First-principles data

HSE06 on r2SCAN geometries gives the ISF lying in the (111) plane of cubic AsB in F-43m (under 3% tensile strain along the plane's normal, counting the work against that constant stress, repeated every 48 Å) (remark: not checked against measurements; a shift away from the gap comes only from the repetition) a computed band gap narrowing of 0.003 eV, a valence band edge relative to the perfect crystal's of 0.040 eV and a conduction band edge relative to the perfect crystal's of 0.038 eV. TASK on r2SCAN geometries gives the inversion boundary (IDB* model) with (10-10) boundary plane in hexagonal CdS in P6_3mc (under 2% tensile biaxial strain in the plane, repeated every 28 Å) (remark: not checked against measurements; a shift away from the gap comes only from the repetition) a computed band gap narrowing of -0.024 eV, a valence band edge relative to the perfect crystal's of 0.003 eV and a conduction band edge relative to the perfect crystal's of 0.027 eV. HSE06 on r2SCAN geometries gives the (111) ESF in cubic BN in F-43m (repeated every 52 Å) (remark: a shift away from the gap comes only from the repetition) a computed band gap narrowing of -0.002 eV, a valence band edge relative to the perfect crystal's of 0.032 eV and a conduction band edge relative to the perfect crystal's of 0.035 eV. HSE06 on r2SCAN geometries predicts that the deformation-type intrinsic stacking fault (I2) on (0001) in hexagonal BeO in P6_3mc (under 3% tensile strain along the plane's normal, counting the work against that constant stress, repeated every 50 Å) (remark: not checked against measurements) has a computed band gap narrowing of 0.066 eV, a valence band edge relative to the perfect crystal's of 0.044 eV, a conduction band edge relative to the perfect crystal's of -0.022 eV and a computed band gap without the fault of 9.169 eV. HSE06 on r2SCAN geometries gives the ISF lying in the (111) plane of cubic GaSb in F-43m (under 2% compressive biaxial strain in the plane, repeated every 50 Å) (remark: not checked against measurements; a shift away from the gap comes only from the repetition) a computed band gap narrowing of 0.002 eV, a valence band edge relative to the perfect crystal's of 0.024 eV and a conduction band edge relative to the perfect crystal's of 0.022 eV. TASK on r2SCAN geometries gives the single Shockley fault with Zhdanov notation (3,1) on (0001) in hexagonal CSi in P6_3mc (4H polytype, Zhdanov numbers counted towards the Si face, under 2% compressive biaxial strain in the plane, repeated every 51 Å) (remark: not checked against measurements; a shift away from the gap comes only from the repetition) a computed band gap narrowing of 0.157 eV, a valence band edge relative to the perfect crystal's of -0.003 eV and a conduction band edge relative to the perfect crystal's of -0.161 eV. DFT-r2SCAN predicts that the (111) lamella of four hexagonal-stacked layers in cubic CdSe in F-43m (both faces together, repeated every 57 Å) (remark: not checked against measurements; a shift away from the gap comes only from the repetition) has a computed band gap narrowing of 0.000 eV, a valence band edge relative to the perfect crystal's of 0.013 eV and a conduction band edge relative to the perfect crystal's of 0.013 eV. DFT-r2SCAN predicts that the (11-20) PSF in hexagonal InN in P6_3mc (with a shift of 1/2[1-101], repeated every 30 Å) (remark: not checked against measurements; a shift away from the gap comes only from the repetition) has a computed band gap narrowing of 0.022 eV, a valence band edge relative to the perfect crystal's of 0.041 eV and a conduction band edge relative to the perfect crystal's of 0.019 eV. TASK on r2SCAN geometries predicts that the three-layer twin on (111) in cubic InSb in F-43m (both faces together, repeated every 57 Å) (remark: not checked against measurements; a shift away from the gap comes only from the repetition) has a computed band gap narrowing of -0.002 eV, a valence band edge relative to the perfect crystal's of 0.008 eV and a conduction band edge relative to the perfect crystal's of 0.010 eV. DFT-r2SCAN gives the ISF lying in the (111) plane of cubic BeSe in F-43m (repeated every 51 Å) (remark: not checked against measurements; a shift away from the gap comes only from the repetition) a computed band gap narrowing of -0.016 eV, a valence band edge relative to the perfect crystal's of 0.017 eV and a conduction band edge relative to the perfect crystal's of 0.033 eV. TASK on r2SCAN geometries gives the (111) lamella of four hexagonal-stacked layers in cubic Si in Fd-3m (both faces together, repeated every 50 Å) (remark: not checked against measurements; a shift away from the gap comes only from the repetition) a computed band gap narrowing of 0.088 eV, a valence band edge relative to the perfect crystal's of 0.135 eV and a conduction band edge relative to the perfect crystal's of 0.047 eV. DFT-r2SCAN gives the ISF lying in the (111) plane of cubic CdTe in F-43m (under 2% compressive biaxial strain in the plane, repeated every 42 Å) (remark: not checked against measurements; a shift away from the gap comes only from the repetition) a computed band gap narrowing of -0.005 eV, a valence band edge relative to the perfect crystal's of 0.003 eV and a conduction band edge relative to the perfect crystal's of 0.008 eV.